B3LYP-D4/C-PCM gives the first intermediate in the aqueous oxidation of the Ge-Ge bond of GeH(OH)2-GeH3 (a cluster model of germanium) by H2SO5 (3 further explicit waters, etchant at 1 mol/L, its parts already together, multistep oxidation; at this point: adduct) a Ge-Ge distance (bond to the leaving group) of 2.440 Å. B3LYP-D4/C-PCM gives the first intermediate in the aqueous cleavage of the Ge-Ge bond of GeH2(OH)-GeH3 (a cluster model of germanium) by OH⁻ with N(CH3)4⁺ (3 further explicit waters, etchant at 1 mol/L, its parts already together, associative path; at this point: adduct) a Ge-Ge distance (bond to the leaving group) of 2.438 Å. B3LYP-D4/C-PCM gives the second transition state in the aqueous oxidation of the Ge-Ge bond of GeH(OH)2-GeH3 (a cluster model of germanium) by H2O2 with F⁻ (3 further explicit waters, etchant at 1 mol/L, its parts already together, multistep oxidation; at this point: Ge-O forms, Ge-Ge breaks, O-O breaks and H transfer) a Ge-Ge distance (bond to the leaving group) of 2.596 Å and a magnitude of the imaginary frequency of 537 cm-1. B3LYP-D4/C-PCM predicts that the intermediate in the aqueous cleavage of the Ge-Ge bond of GeH2(GeH3)-GeH3 (a cluster model of germanium) by HF2⁻ (4 further explicit waters, etchant at 1 mol/L, direct path with no adduct; at this point: with the bond broken and a new group on the center) has a Ge-Ge distance (bond to the leaving group) of 3.555 Å, a Ge-F distance (new bond) of 1.887 Å and an angle between the new bond and the bond to the leaving group of 162 degrees.